First-principles data

N trapped at a vacancy of C in W2C (space group P-31m) (the lowest of the inequivalent C sites, N next to 6 W, including the vacancy's formation, N taken from NH3 with release of H2, removed C referred to the pure element) was studied in r2SCAN (remark: not checked against measurements), where its solution energy (without zero-point energy) equals 0.90 eV and its solution energy (with zero-point energy) equals 0.48 eV.
Within PBEsol on rescaled r2SCAN geometries, phosphorus trapped by the aluminum vacancy in Ni2Al3 (space group P-3m1) (most favorable of the nonequivalent Al sites, P surrounded by 5 Ni and 6 Al, counting the cost of creating the vacancy, chemical potentials of P from gaseous P2 and of Al from its elemental phase) (remark: not checked against measurements) is found to have a solution energy (without zero-point energy) of -0.84 eV and a solution energy (with zero-point energy from r2SCAN) of -0.82 eV.
F trapped at a vacancy in Au (space group Fm-3m) (F next to 12 Au, including the vacancy's formation, F taken from HF with release of H2) was studied in RPBE on rescaled r2SCAN geometries (remark: not checked against measurements), where its solution energy (without zero-point energy) equals 1.97 eV.
Within PBEsol on r2SCAN geometries, the Ti_i defect in NbN (space group P-6m2) (remark: not checked against measurements) is found to have a solution energy (against bulk Ti) of 9.51 eV.
The Li_Hf defect in Hf (space group P63/mmc) was studied in optB86b-vdW on r2SCAN geometries (remark: not checked against measurements), where its solution energy (against bulk Li) equals 0.78 eV.
Within optB86b-vdW on r2SCAN geometries, the Na_Ti defect in TiTaN2 (space group I41/amd) (ordered phase of the alloy) (remark: not checked against measurements) is found to have a solution energy (against bulk Na and bulk Ti) of 1.96 eV.
Chlorine trapped by the carbon vacancy in HfC (space group Fm-3m) (Cl coordinated by 6 Hf, vacancy formation energy included, Cl referenced to Cl2 gas and removed C to elemental C) was studied in r2SCAN+rVV10 on rescaled r2SCAN geometries (remark: not checked against measurements), where its solution energy (without zero-point energy) equals 0.16 eV and its solution energy (with zero-point energy from r2SCAN) equals 0.20 eV.
Interstitial Be in Ta (space group P42/mnm) was studied in PBEsol on r2SCAN geometries (remark: not checked against measurements), where its solution energy (against bulk Be) equals 1.48 eV.
Chlorine trapped by the nitrogen vacancy in TiAlN2 (space group I41/amd) (Cl with 3 Al, 3 Ti, 2 N neighbours, energy includes forming the N vacancy, Cl source HCl with H2 as by-product, removed N to the pure element) was studied in r2SCAN+rVV10 on rescaled r2SCAN geometries (remark: not checked against measurements), where its solution energy (without zero-point energy) equals 6.20 eV and its solution energy (with zero-point energy from r2SCAN) equals 6.22 eV.
Within optB86b-vdW on r2SCAN geometries, the Li_Ni defect in Ni3Si (space group Pm-3m) (rich limits from the elemental reference phases or the onset of spontaneous vacancy formation, neglecting secondary compound phases) (remark: not checked against measurements) is found to have a solution energy (Ni-rich, Li from bulk Li) of 0.28 eV and a solution energy (Si-rich, Li from bulk Li) of -0.32 eV.
Within RPBE on rescaled r2SCAN geometries, nitrogen trapped by the ruthenium vacancy in RuTi (space group Pm-3m) (relative to the vacancy-free host, N adjacent to 1 Ru and 4 Ti, NH3 as N source and H2 as by-product, pure Ru as reservoir for the removed Ru) (remark: not checked against measurements) is found to have a solution energy (without zero-point energy) of 1.92 eV and a solution energy (with zero-point energy from r2SCAN) of 1.52 eV.
Within r2SCAN, Cr on Ti's site in Ti2N (space group P42/mnm) (remark: not checked against measurements) is found to have a solution energy (against bulk Cr and bulk Ti) of 1.73 eV.
Within r2SCAN, the Br_i defect in VSi2 (space group P6222) (ground-state site, kick-out geometry with Br on the Si site, Br neighbors: 5 V and 9 Si, matrix Si shifted off-lattice, Br source gas: Br2) (remark: not checked against measurements; the lowest interstitial has a host atom off its site, which may take a high barrier to reach; in the undisturbed crystal it would dissolve less, bind to vacancies much more strongly and perhaps move faster) is found to have a solution energy (without zero-point energy) of 8.02 eV and a solution energy (with zero-point energy) of 8.04 eV.
an excess Sb atom in a SiC:H dielectric with 42% H (-1 charge state, Fermi level at the middle of the gap, averaged over supercells using the most stable site in each) was studied in PBEsol on r2SCAN geometries (remark: not checked against measurements; the glass is a bond-switching model), where its solution energy (against bulk Sb) equals 2.14 eV and its solution energy (against a free Sb atom) equals -0.96 eV.
Nb_i in amorphous WSi2 (starting positions at the largest voids, after relaxation, mean over sites) was studied in PBEsol on r2SCAN geometries (remark: not checked against measurements; a learned potential made the glass), where its solution energy (against bulk Nb) equals -0.94 eV.
Within r2SCAN+rVV10 on r2SCAN geometries, Ge_i in amorphous ZrO2 (+3 charge state, Fermi level at the middle of the gap, averaged over supercells using the most stable site in each) (remark: not checked against measurements; a learned potential made the glass; charge or spin leaves the guest in some cells) is found to have a solution energy (against bulk Ge) of 0.55 eV and a solution energy (against a free Ge atom) of -3.51 eV.